DFT results

We ran PBEsol on NbMoN [P3m1] (remark: without LO-TO splitting) and found that its highest-frequency Γ mode without LO–TO splitting is 495 cm⁻¹.
We ran PBEsol on the SrScPd₂Al (100) surface [I4̄m2] (8.5 Å thick) and found that its work function φ is 3.37 eV.
We ran PET-OMAD-S+D3(BJ) (machine-learned potential) on Sr₂SI₂ [C2/m] and found that its atomic volume is 33.5 Å^3/atom.
We ran MACE-MPA-0 (machine-learned potential) on the ordered Ta₂W₀.₅Mo₂.₅ (110) surface [P4/mmm] (4.5 Å thick) and found that its surface energy σ is 2.61 J/m².
When CrRu5Si4 [P4/mmm] is calculated with r2SCAN (remark: not the ground state), the net magnetization is 0.25 Bohr magnetons per atom.
When a (001)-oriented slab of Au₄Ag₃In₂ (film thickness ~8 Å, plane indexed on the ordered lattice, Sn replacing the outermost Ag atoms) is calculated with HSE06, the work function φ is 4.66 eV.
When VNi₅ [C2/m] is calculated with r2SCAN, the D(E) averaged from about 0.2 eV below to about 0.2 eV above E_F is 0.997 states/eV per atom.
When a (110)-oriented slab of TiPt₂Al (slab thickness of about 8 Å) is calculated with HSE06, the work function φ is 4.65 eV.
We ran PET-OMat-S (machine-learned potential) on Ti₂CrZn [P4/mmm] and found that its bulk modulus B is 120 GPa.
We ran PBEsol on a Bi-on-Sc substitution (BiSc) (15-fold site) in Sc₅Si₃ [P6₃/mcm] (sublattice concentration 1/20) and found that its D(E) averaged from about 0.4 eV below to about 0.4 eV above E_F is 0.695 states/eV per atom.
We ran PBEsol on the FeCo₂Pt (110) surface [P4mm] (7.4 Å thick) and found that its D(E) averaged from about 0.2 eV below to about 0.2 eV above E_F is 1.076 states/eV per atom, its spin polarization P close to the Fermi level is -55.82 % and its maximum spin magnetic moment on a single atom is 2.963 Bohr magnetons.
When a (111)-oriented slab of YbPb₃ (slab thickness of about 8 Å) is calculated with HISS, the calculated energy gap is 0.00 eV.
We ran optPBE-vdW on Ag4SnSe5 [I4/m] and found that its D(E) averaged from about 0.4 eV below to about 0.4 eV above E_F is 0.452 states/eV per atom.
We ran SevenNet-0 (machine-learned potential) on a Te-on-Br substitution (TeBr) in Ba₂AuO₂Br [R3̄m] (sublattice concentration 1/4) and found that its energy of substitution is 2.17 eV.
We ran PBEsol on the AgPb₂ClBr₄ (100) surface [C2/m] (5.9 Å thick) and found that its calculated min. direct gap is 2.018 eV.
When substitutional Co (CoC) (site 1 of 2) in hexagonal graphite (carbon) (with 6.25% cobalt) is calculated with GFN1-xTB (tight binding), the calculated electronic gap between occupied and empty levels is 0.000 eV.
When the IrAlO₄ (100) surface [Cmmm] (9.3 Å thick) is calculated with r2SCAN-L, the work function φ is 7.00 eV.
We ran HSE06 on the YSc₂Cu (110) surface [Cmcm] (12.7 Å thick) and found that its D(E) averaged from about 0.2 eV below to about 0.2 eV above E_F is 0.711 states/eV per atom.
We ran N12 on a Zr-on-vanadium substitution (Zr_V) in zircon gadolinium vanadate (with 16.7% zirconium) and found that its net spin magnetization integrated over the cell is 41 Bohr magnetons and its maximum spin magnetic moment on a single atom is 6.752 Bohr magnetons.
We ran r2SCAN on the (100) surface of BaIn2Ga2 [I4/mmm] (9.5 Å film) and found that its mean distance to the closest neighbouring atom is 2.884 Å, its film thickness t from the outermost nuclear positions is 7.602 Å and its minimum atomic pair distance r_min is 2.564 Å.
We ran r2SCAN on Y₄Rh₃Au [P4/mmm] and found that its lattice constant a is 3.436 Å and its c-axis lattice parameter is 14.04 Å.
When the CuHfNS (112̄0) surface [R3̄m] (7.2 Å thick) is calculated with r2SCAN, the surface energy σ is 1.11 J/m².
When the clinopyroxene CaFeGe₂O₆ (001) surface (7.8 Å thick) is calculated with HSE06, the net magnetization is 0.40 Bohr magnetons per atom.
We ran r2SCAN+rVV10 on a neutral Y vacancy (7-fold site) in Y2MnS4 [Cmc21] (28-atom cell, from the pure elements) (remark: not the ground state) and found that its formation energy E_f is 7.73 eV.